First-principles data

We ran HISS on a Si dangling bond (backed by two Ge and one Si) with added F near the interface of HfO2/SiO2 on Si0.75Ge0.25(001) strained to Si (depth 0.6 Å in Si0.75Ge0.25, interface 4 = lower (001) Si0.75Ge0.25 face meeting SiO2) (remark: one site in one model; shallow levels aren't counted; a lower structure may be missing) and found that its charge state stable throughout the band gap of Si0.75Ge0.25 is 0.00 e.

When an O vacancy near the interface of SiO2 on Si0.75Ge0.25(110) strained to Si (at a depth of 5.5 Å in amorphous SiO2 from interface 2, 2-fold coordinated by Si) is calculated with HISS (remark: one site in one model; shallow levels aren't counted), the charge state stable throughout the band gap of Si0.75Ge0.25 is 0.00 e.